DFT results

Si2O5H2 in Ccc2 was studied in DD-r2SCANH, where its calculated band gap equals 10.44 eV.

RbI3 in Pa-3 was studied in r2SCAN+rVV10, where its net moment equals 0.00 μB/atom.